Computed values

HSE06-D3(BJ)//r2SCAN+rVV10 predicts that the reaction Mn* + pyridine(g) → Mn(py)* (py = pyridine) at a top Mn atom (originally bonded to 5 Cl) on MnCl2(10-14) (A = 1.58 nm² per surface cell) (remark: not checked against measurements) has a ligand uptake energy (negative = exothermic) of -1.21 eV.

r2SCAN+rVV10//rev-vdW-DF2 predicts that CHCHCHCHCH on Si-terminated MnP-type RhSi(011), axes b < a < c (remark: the same calculation in rev-vdW-DF2 missed its lab check) has a formation energy (reference species: CH4(g), H2(g)) of 5.97 eV.